DFT results

1. GaCuSi2P4 in No. 121, neutral Cu vacancy defect (Vac_{Cu}): r2SCAN change of the net moment by a vacancy 0.00 μB